Calculated properties

crystal; method; result
an adatom of N on free-standing monolayer 2H-MoSe2; HSE06; "favored charge state with the Fermi energy at the gap centre 0.00 e; highest stable charge state 1 e; lower end of the range of stable charges -1 e"
an adatom of Sn on free-standing monolayer 2H-WSe2; HSE06; "favored charge state with the Fermi energy at the gap centre 0.00 e; highest stable charge state 1 e; lower end of the range of stable charges 0.00 e"
substitutional Pd on the S site in a freestanding pentagonal PdS₂ monolayer; rev-vdW-DF2; favored charge state with the Fermi energy at the gap centre 0.00 e
oxygen occupying an interior nitrogen site in suspended monolayer MoSi₂N₄; r2SCAN+rVV10; favored charge state with the Fermi energy at the gap centre 1 e
Te on W's site in free-standing monolayer 2H-WTe2; dielectric-dependent range-separated hybrid r2SCAN; "favored charge state with the Fermi energy at the gap centre 0.00 e; highest stable charge state 1 e; lower end of the range of stable charges -2 e"
oxygen substituting for sulfur in a free-standing 2H Janus WSSe single layer; rev-vdW-DF2; favored charge state with the Fermi energy at the gap centre 0.00 e
substitutional P on the S site in freestanding 1T-PtS₂ monolayer; r2SCAN+rVV10; favored charge state with the Fermi energy at the gap centre 0.00 e
adsorbed Au atom on suspended monolayer SnS with the puckered, black-phosphorus-like structure; rev-vdW-DF2; favored charge state with the Fermi energy at the gap centre -1 e